* cubic W3Ge [Pm-3n], neutral germanium on the tungsten site, 32-atom supercell: DFT-PBEsol density of states within about 0.4 eV of the Fermi level 0.471 states/eV per atom
* ZrTaSnTe6 [P1]: r²SCAN+rVV10 density of states within about 0.4 eV of the Fermi level 0.405 states/eV per atom
* HfTi3Ga2 [Pmc21], neutral Ga vacancy (next to 1 Hf and 8 Ti), 24-atom cell, from the pure elements: PET-OMAD-S (machine-learned potential) formation energy 2.53 eV
* monoclinic VNbO4(110) [C2/m], 7.3-Å-thick slab: DFT-PBEsol density of states within about 0.2 eV of the Fermi level 0.460 states/eV per atom, spin polarisation near the Fermi level 99.85 %, largest spin moment on one atom 1.425 μB